Calculated properties

| formula | symmetry | system | method | vacuum work function [eV] |
|---|---|---|---|---|
| Ge2SbTe4(110) surface | C2/m | 3.9-Å-thick slab | DFT-HSE06 | 4.77 |
| Co4MnGe6(001) surface | I-42m | 8.5-Å-thick slab | DFT-PBEsol | 4.97 |